Computed values

* Pd2S2SeTe [P1], P1 order with 56% unlike pairs: GGA-PBEsol ΔE relative to the P21 configuration -0.106 meV/atom